First-principles data

compound & symmetry & theory & result \\
\hline
ScMg2Sb & P4/mmm & r2SCAN & quadrupole coupling size (Mg) 8.08 MHz; highest NQR line (Mg) 2.35 MHz; field gradient Vzz (Sb) 12.6 ×10²¹ V/m²; field gradient's asymmetry (Sb) 0.03; quadrupole coupling size (Sb) 166 MHz; highest NQR line (Sb) 49.8 MHz \\
orthorhombic Cu₂CdSnSe₂S₂ & Fmm2, No. 42 & r2SCAN & quadrupole coupling size (S) 16.5 MHz; highest NQR line (S) 8.23 MHz \\
tetragonal aluminium antimonide (AlSb) & P4₂/mnm, No. 136 & r2SCAN+rVV10 & quadrupole coupling size (Sb) 12.0 MHz; highest NQR line (Sb) 3.58 MHz \\
orthorhombic BaCu₂AlS₄ & I222, No. 23 & r2SCAN & quadrupole coupling size (Cu) 21.9 MHz; highest NQR line (Cu) 11.9 MHz; field gradient Vzz (Al) -0.20 ×10²¹ V/m²; field gradient's asymmetry (Al) 0.65; quadrupole coupling size (Al) 0.701 MHz; highest NQR line (Al) 0.196 MHz \\
rhombohedral NiPd₃Ga₄ & R3, No. 146 & r2SCAN & quadrupole coupling size (Pd) 15.1 MHz; highest NQR line (Pd) 4.19 MHz \\
Sc3Zr3PdTe2 & P-62m & r2SCAN & quadrupole coupling size (Zr) 20.7 MHz; highest NQR line (Zr) 5.84 MHz; field gradient Vzz (Pd) 12.1 ×10²¹ V/m²; field gradient's asymmetry (Pd) 0.00; quadrupole coupling size (Pd) 194 MHz; highest NQR line (Pd) 58.2 MHz \\
Ca2CrVO7 & Cm & r2SCAN+U & quadrupole coupling size (Cr) 28.5 MHz; highest NQR line (Cr) 15.0 MHz; field gradient Vzz (V) 3.68 ×10²¹ V/m²; field gradient's asymmetry (V) 0.21; quadrupole coupling size (V) 4.63 MHz; highest NQR line (V) 0.988 MHz \\
HfZr2TiN & P4/mmm & r2SCAN & quadrupole coupling size (Zr) 52.2 MHz; highest NQR line (Zr) 15.5 MHz; field gradient Vzz (Ti) -8.53 ×10²¹ V/m²; field gradient's asymmetry (Ti) 0.00; quadrupole coupling size (Ti) 51.0 MHz; highest NQR line (Ti) 10.9 MHz \\
orthorhombic MgVO(AsO₄) & P2₁2₁2₁, No. 19 & r2SCAN & quadrupole coupling size (V) 12.3 MHz; highest NQR line (V) 2.62 MHz; field gradient Vzz (As) 5.46 ×10²¹ V/m²; field gradient's asymmetry (As) 0.78; quadrupole coupling size (As) 41.1 MHz; highest NQR line (As) 22.6 MHz \\
hexagonal ScZrPt₄Ga₂ & P6̄m2, No. 187 & r2SCAN & quadrupole coupling size (Zr) 24.2 MHz; highest NQR line (Zr) 7.25 MHz; field gradient Vzz (Ga) 10.3 ×10²¹ V/m²; field gradient's asymmetry (Ga) 0.00; quadrupole coupling size (Ga) 42.7 MHz; highest NQR line (Ga) 21.4 MHz \\
LaRh3BP & Cmcm & r2SCAN & quadrupole coupling size (B) 0.440 MHz; highest NQR line (B) 0.226 MHz; field gradient Vzz (P) -5.29 ×10²¹ V/m²; field gradient's asymmetry (P) 0.26 \\
hexagonal TiVGaC & P6̄m2, No. 187 & r2SCAN & quadrupole coupling size (V) 0.120 MHz; highest NQR line (V) 0.026 MHz; field gradient Vzz (C) 0.08 ×10²¹ V/m²; field gradient's asymmetry (C) 0.00 \\
monoclinic Cs₂MgU₂Te₆ & C2/m, No. 12 & r2SCAN+rVV10 & quadrupole coupling size (Mg) 1.07 MHz; highest NQR line (Mg) 0.298 MHz \\
Rh2ZnIn & P4/mmm & r2SCAN & quadrupole coupling size (In) 11.1 MHz; highest NQR line (In) 1.85 MHz \\
monoclinic BaCaGeO₄ & P2₁/m, No. 11 & r2SCAN & quadrupole coupling size (Ca) 2.11 MHz; highest NQR line (Ca) 0.438 MHz; field gradient Vzz (Ge) 3.37 ×10²¹ V/m²; field gradient's asymmetry (Ge) 0.90; quadrupole coupling size (Ge) 16.0 MHz; highest NQR line (Ge) 2.48 MHz \\
monoclinic InMoO₄ & P2₁/c, No. 14 & r2SCAN+U & quadrupole coupling size (Mo) 2.02 MHz; highest NQR line (Mo) 0.601 MHz \\